First-principles data

ordered Cs₀.₅Rb₁.₅CdSn in Pm, V_{Sn}⁰ (8-fold site), calculated in a cell of 32 atoms; B1WC; highest spin magnetic moment among all atomic sites 0.000 μ_B
Ag₂AuSn in I-4m2, Pd_{Au}, 1 out of 8; DFT (PBEsol); substitution energy E_sub -0.65 eV
Ag₃ClF₅K in Pm; DFT (r2SCAN) (remark: doubtful: the cell and its end members may not have kept one structure); energy relative to the composition-weighted average of KAg₃Cl₆ and KAg₃F₆ in their Cmmm forms 17.86 meV atom⁻¹
AlCNb₂ MAX phase, Sb_{Nb}, 1 out of 16; DFT (r2SCAN); lattice constant a 3.111 Å; unit-cell parameter c 14.17 Å; avg. dopant–NN distance (3 neighbors) 2.660 Å; relative change in mean atomic volume 1.955 %
Y2Ni4Ga3Si in P-4m2, neutral Y vacancy, 30-atom cell, from the pure elements; MACE-MPA-0 (machine-learned potential) (remark: doubtful); E_f 4.02 eV
LaRh2Zn5 in Immm, (010) surface, 11.2 Å film; DFT (PBEsol); surface energy γ 1.16 J/m2
T′-La2CuO4 in I4/mmm, Mg substituting for Cu, 1 in 5; DFT (PBEsol); density of states within about 0.4 eV of the Fermi energy 0.101 states/eV per atom
CaCsI₃ in R-3c; hybrid DFT (HSE06); calculated widest DOS gap near the Fermi level E_F 4.893 eV; calculated HOMO-LUMO gap 4.893 eV
FeB-type GeZr, (001) surface, 8.1-Å-thick slab; hybrid DFT (HSE06); calculated E_gap 0.00 eV [observed: bulk GeZr (Pnma): band gap = 0 eV (metallic, no gap)]
AlAtSe in C2/m; rVV10; lattice constant a 15.07 Å; b-axis length 4.010 Å; unit-cell parameter c 7.159 Å
AlInSrTe₄ in P4/nbm; DFT (r2SCAN); volume 35.8 A^3/atom
V5WRu4 in P4/mmm; hybrid DFT (HSE06); calculated E_gap 0.00 eV